* a-InGaO (In:Ga = 1:2), O atom (of those within 4 Å) whose 1s level changes most at an O vacancy (charge +2): HSE06 ΔSCF on r2SCAN geometries (remark: not checked against measurements; a learned potential made the glass; without the cell's charged background, about 0.2 eV higher per unit of positive charge; some sites include a lasting rearrangement of the glass) core-level O 1s binding-energy shift (relative to its element's mean in the defect-free film, mean over 37 sites) 0.39 eV, core-level O 1s binding-energy shift (relative to its element's mean in the defect-free film, lowest of 37 sites) -0.62 eV, core-level O 1s binding-energy shift (relative to its element's mean in the defect-free film, highest of 37 sites) 1.17 eV, core-level O 1s binding-energy shift (relative to its element's mean in the defect-free film, mean over the 8 sites where it's bonded to 3 Ga) 0.75 eV, core-level O 1s binding-energy shift (relative to its element's mean in the defect-free film, mean over the 5 sites where it's bonded to 2 In and 1 Ga) -0.01 eV, core-level O 1s binding-energy shift (relative to its element's mean in the defect-free film, mean over the 6 sites where it's bonded to 2 In and 2 Ga) 0.47 eV
* amorphous Ga-Zn oxide (Ga:Zn = 2:1), O atom (bonded to 3 Ga; 3.34 Å from the defect) at an O vacancy holding one H (charge -1; as H on metal; the missing O was bonded to 2 Ga and 2 Zn; nearest metals Ga at 1.6 Å, Ga at 2.1 Å, Zn at 2.4 Å, Zn at 3.3 Å and Zn at 3.4 Å): HSE06 on r2SCAN geometries (remark: such values missed their lab check; a learned potential made the glass; metals trap two of the electrons; includes a lasting rearrangement of the glass) quadrupole coupling C_Q of ¹⁷O 5.05 MHz
* magnesia, Ni-for-Mg substitution, lowest-energy configuration for each charge state: r²SCAN (remark: the supercell may bias an open shell's anisotropy; not checked against measurements) slope of the formation energy with tensile biaxial strain in the (001) plane (charge 0) 10 meV/%, slope of the formation energy with tensile strain under uniaxial stress along [110] (charge 0) 5 meV/%
* a Si dangling bond (backed by three O) near the interface of SiO2 on Si0.5Ge0.5(001) strained to Si, 3.6 Å into the amorphous SiO2 from interface 2, total charge 0, reaction: Si-Cl + H2O → Si-OH + HCl: r2SCAN+rVV10 + transition-state theory with a kT/h prefactor (remark: one path at one site in one model; not checked against measurements) log10 of the zero-point-corrected reverse rate per second (at 125 °C) -4.9, log10 of the zero-point-corrected reverse rate per second (at 400 °C) 2.6
* beta-silicon nitride (No. 176), Tc-for-Si substitution, charge +2, spin 1/2, about Cs symmetry, nucleus: Si with 4 N at 1.70 to 1.81 Å, 3.09 Å from the atom with the most spin, mean of 2 alike: HSE06 (remark: the isotropic part lacks core polarization) principal ²⁹Si hyperfine value (smallest in size) -17.5 MHz, principal ²⁹Si hyperfine value (middle in size) -17.7 MHz, principal ²⁹Si hyperfine value (largest in size) -22.9 MHz
* (101) surface of α-cristobalite SiO<sub>2</sub> with a single-silanol density of 4.9 nm⁻², N atom (in C2H7GaN; bonded to 2 H and Ga; accepting an H bond from O) of the adsorbed product of the step O-GaEt2* + NH3 → O-GaEt(NH2)* + C2H6 (earlier: GaEt3 binds at O-H and loses Et as C2H6), adsorbed at a surface density of 0.61 × 10¹⁴ per cm²: r2SCAN ΔSCF on r2SCAN+rVV10 geometries (remark: not checked against measurements; the product may have lower forms) core-level N 1s binding-energy shift (relative to N bonded to 3 H in gaseous NH3) -1.15 eV, initial-state part of the N 1s shift (relative to N bonded to 3 H in gaseous NH3) 0.96 eV, final-state (screening) part of the N 1s shift (relative to N bonded to 3 H in gaseous NH3) -2.11 eV
* reaction CoCp(CO)2* → Co(CO)2* + (Cp)* on Co/Si-terminated CoSi(100) precovered with 6.4 Cl per nm², periodic surface cell of 1.56 square nanometres: r2SCAN+rVV10//rev-vdW-DF2 (remark: the same calculation in rev-vdW-DF2 missed its lab check on clean surfaces' barriers; the surface itself rearranges; the energy of spin polarization is rev-vdW-DF2's; the layer rearranges into a higher form than its reference, and a lower one may exist; DFT didn't follow the whole path; the slab's lower magnetic state isn't used) activation barrier from the adsorbed reactant 1.88 eV
* amorphous In-Ga-Zn oxide (In:Ga:Zn = 1:4:1), O atom (bonded to 3 Ga; 2.83 Å from the defect) at an O vacancy (charge +2; the missing O was bonded to 1 In, 1 Ga and 1 Zn; nearest metals Ga at 2.0 Å, Zn at 2.3 Å, In at 2.8 Å, Ga at 3.1 Å and Zn at 3.1 Å): HSE06 on r2SCAN geometries (remark: such values missed their lab check; a learned potential made the glass; includes a lasting rearrangement of the glass) quadrupole coupling C_Q of ¹⁷O 5.65 MHz